formula; functional; average DOS within approximately ±0.2 eV of the Fermi level [states/eV per atom]; average band velocity magnitude at EF [10⁵ m/s]
L12 PdAu₃; r²SCAN; 0.293; 9.019